DFT results

| Formula | Symmetry | Case | Functional | Remark | Result |
|---|---|---|---|---|---|
| hexagonal La2O3 | P-3m1, No. 164 | Cr_La center, with the pure elements as reservoirs | HSE | a hybrid suits this metal reservoir poorly; not checked against measurements | charge-state -1 formation energy (EF at the VB maximum) 7.64 eV; charge-state -3 formation energy (EF at the VB maximum) 17.14 eV |
| MeCp adlayer on the Ir(211) surface | - | 1.09 nm² cell | rev-vdW-DF2 | - | surface work function at 0.9 adsorbates/nm² 4.61 eV; average net Bader charge on each adsorbate at 0.9 nm^-2 -0.10 e; surface work function at 1.8 adsorbates/nm² 4.04 eV; average net Bader charge on each adsorbate at 1.8 nm^-2 -0.19 e; surface work function at 2.7 adsorbates/nm² 3.64 eV; average net Bader charge on each adsorbate at 2.7 nm^-2 -0.20 e |
| amorphous Si3N4 with 4.3 NH2 and 4.3 NH per nm² | - | reaction benzotriazole → C6H4N3* + H* (by N-H scission, opening one of the surface's Si-N bonds), 1.16 nm² cell | HSE06-D3(BJ)//r²SCAN+rVV10 | not checked against measurements; its edge-sharing tetrahedra may be unusually reactive; one patch of a glass that a learned potential made; the slab has a lower form | ΔE_rxn (separated reactants → adsorbed products) -0.79 eV |
| Al | Fm-3m, No. 225 | freestanding 1.15 nm thick membrane with (111) surface orientation, made, 5 atomic layers, with 7.3 N atoms/nm² adsorbed in an ordered layer on the top face | r²SCAN | this method missed its lab check on elements' work functions | (Φ_top + Φ_bottom)/2 3.74 eV |
| gaseous AlH3(AsH3)⁻ | - | doublet, in loosely held pieces, anion of: (arsine)trihydridoaluminium | ωB97X-D3(BJ) | - | E_ZPE 1.069 eV; lowest harmonic vibrational frequency 15 cm⁻¹; max. harmonic vib. freq. 2252 cm⁻¹ |
| an isolated pair of neutral Ag and Cd atoms | - | lowest electronic state found, head-on collision, by centre-of-mass energy | scalar-relativistic r²SCAN | not checked against measurements | r_min at 1000 eV 0.709 angstrom; r_min at 3000 eV 0.512 angstrom |
| rock-salt ZnO doped with 8.33 at.% Sr (cation basis) | - | stress-free, one quasi-random Zn44Sr4O48 cell | r²SCAN | the same calculation in HSE06 missed its lab check | calculated bandgap energy (counting any defect levels) 1.7 eV |
| gas-phase reaction SiF3(NHEt) → SiHF3 + HN=CHMe | - | - | transition-state theory on PBE0-D3(BJ) | not checked against measurements | log10 of the first-order rate coefficient at the high-pressure limit, in s⁻¹, at 200 °C -20.1; log10 of the first-order rate coefficient at the high-pressure limit, in s⁻¹, at 300 °C -14.4; log10 of the first-order rate coefficient at the high-pressure limit, in s⁻¹, at 400 °C -10.3 |
| gas-phase dissociative electron attachment e⁻ + SiH2F(NsBu2) → SiHF(NsBu2) + H⁻ | - | - | B2GP-PLYP-D3(BJ)//ωB97X-D3(BJ) | not checked against measurements | thermodynamic threshold energy at 0 K 3.44 eV |
| bulk SiGe (F-43m) in which 0.926% of the silicon sites are occupied by phosphorus (impurity density 2.2×10²⁰ cm⁻³) | - | ordered alloy, periodic array of neutral dopants, at the undoped r2SCAN lattice, no spin-orbit coupling | LAK on r²SCAN geometries | the same calculation in HSE06 missed its lab check | calculated band gap change of the undoped host at the same electron concentration in a jellium background -0.001 eV; optical effective mass of the undoped host with the same number of electrons added in a jellium background 0.319 mₑ; unscreened free-carrier plasma energy of the undoped crystal with as many electrons and a uniform neutralising background 0.968 eV |
| reaction Mo((CH3)3CN)2Cl2(g) + 1/2 CH3OH(g) → Mo(s) + 2 CH3C(CH3)NH(g) + C2H4(g) + 1/2 CO(g) + 2 HCl(g) | - | - | CCSD(T) with measured sublimation enthalpies | - | heat of reaction at 298 K (ΔH) 2.76 eV |
| Mo(N(CH3)2)2 adsorbed on Si-terminated tetragonal MoSi2(112) | - | - | rev-vdW-DF2 | - | shortest interfacial Mo–Si bond, adsorbate Mo to surface Si 2.47 angstrom; shortest bond from adsorbate Mo to surface Mo 3.22 angstrom; shortest interfacial N–Si bond, adsorbate N to surface Si 1.85 angstrom; longest intra-adsorbate Mo-N bond length 2.35 angstrom; intramolecular C–N bond length of the adsorbed species 1.47 angstrom |